crystal, symmetry, functional, result
C1 F4, Cmc2_1, HSE06+D3, mass density 2.114 g/cm³; average nearest-neighbor distance ⟨d_NN⟩ 1.325 Å; cell length a 7.540 Å; b 7.891 Å; lattice parameter c 4.646 Å; first-shell ⟨d⟩ at the F site 1.326 Å
Au3 Ni5, Cmmm, r2SCAN meta-GGA, mass density 13.90 g/cm³; average nearest-neighbor distance ⟨d_NN⟩ 2.593 Å; cell length a 7.311 Å; b 7.669 Å; lattice parameter c 3.770 Å; ⟨d⟩ from the Au site to its 12 NNs 2.665 Å
CsRhS2, R3m, r2SCAN meta-GGA, mass density 5.523 g/cm³; average nearest-neighbor distance ⟨d_NN⟩ 2.657 Å; cell length a 3.732 Å; lattice parameter c 22.43 Å; ⟨d⟩ from the Rh site to its 6 NNs 2.430 Å
Ba3 Ga1 In2 Mg3, P-62m, r2SCAN meta-GGA, mass density 4.421 g/cm³; average nearest-neighbor distance ⟨d_NN⟩ 3.266 Å; cell length a 8.208 Å; lattice parameter c 5.049 Å; ⟨d⟩ from the Ba site to its 11 NNs 3.716 Å
CaGa2Po4, I422, r2SCAN meta-GGA, mass density 7.057 g/cm³; average nearest-neighbor distance ⟨d_NN⟩ 2.854 Å; cell length a 8.340 Å; lattice parameter c 6.870 Å; ⟨d⟩ from the Ga site to its 4 NNs 2.745 Å
Ta1 V1 W2, Fm-3m, r2SCAN meta-GGA, mass density 15.83 g/cm³; average nearest-neighbor distance ⟨d_NN⟩ 2.733 Å; cell length a 6.313 Å; ⟨d⟩ from the V site to its 8 NNs 2.733 Å
IrYF6, R-3, DFT (PBEsol), mass density 4.970 g/cm³; average nearest-neighbor distance ⟨d_NN⟩ 2.016 Å; ⟨d⟩ from the Y site to its 6 NNs 2.159 Å
Al1 In5 N7 Y1, R3m, r2SCAN meta-GGA, mass density 7.582 g/cm³; average nearest-neighbor distance ⟨d_NN⟩ 2.295 Å; cell length a 3.274 Å; lattice parameter c 55.79 Å; ⟨d⟩ from the In site to its 6 NNs 2.329 Å